{"compound": "low-density a-InGaZnO4 (ρ = 5.24 g/cm³)", "system": "Zn atom (bonded to 4 O at 1.94 to 2.14 Å), defect-free, quenched sample 8", "method": "r2SCAN with semicore states", "remark": "such values missed their lab check; a learned potential made the glass", "quadrupole coupling C_Q of ⁶⁷Zn [MHz]": 30.7}
{"compound": "amorphous In-Ga-Zn oxide (In:Ga:Zn = 3:1:1)", "system": "Zn atom (bonded to 5 O at 2.03 to 2.15 Å), defect-free, quenched sample 1", "method": "LAK on r2SCAN geometries", "remark": "such values missed their lab check; a learned potential made the glass", "quadrupole coupling C_Q of ⁶⁷Zn [MHz]": 18.7}
{"compound": "amorphous ternary oxide containing indium and zinc in a mole ratio of 1 to 3", "system": "Zn atom (bonded to 4 O; 3.28 Å from the defect) at an O vacancy (charge +2; the missing O was bonded to 2 In and 2 Zn; nearest metals In at 1.6 Å, Zn at 2.8 Å, In at 2.8 Å, Zn at 3.2 Å and Zn at 3.2 Å)", "method": "LAK on r2SCAN geometries", "remark": "such values missed their lab check; a learned potential made the glass; includes a lasting rearrangement of the glass", "quadrupole coupling C_Q of ⁶⁷Zn [MHz]": -24.6}
{"compound": "a-InGaZnO (In:Ga:Zn = 4:2:3)", "system": "Zn atom (bonded to 4 O; 3.20 Å from the defect) at an O vacancy (charge 0; the missing O was bonded to 1 In and 2 Ga; nearest metals Ga at 1.5 Å, In at 1.7 Å, Ga at 2.9 Å, In at 3.0 Å and Zn at 3.2 Å)", "method": "HSE06 on r2SCAN geometries", "remark": "such values missed their lab check; a learned potential made the glass", "quadrupole coupling C_Q of ⁶⁷Zn [MHz]": 20.6}